With r²SCAN, we obtain for Al1 Au2 Ca1 [Pnma] a lattice constant a of 7.525 Å, a lattice constant b of 7.108 Å and a lattice constant c of 6.108 Å.

Calculations on a substitutional Co impurity at the Cr site in Cr1 Ni1 P2 Sr1 [I-4m2] (1-in-5 replacement) with HSE yield a substitution energy of -0.95 eV.

Calculations on a (11-20)-oriented surface of Ag1 Co2 Cu1 [R3m] (3.9 Å thick layer) with HSE (remark: doubtful: it includes the strain energy of another functional's geometry) yield a surface energy of 1.25 J/m².

With GGA-PBEsol, we obtain for ordered In0.25Ga0.75As0.125P0.375Sb0.5 [Fmm2] a volume of 25.9 Å³ per atom.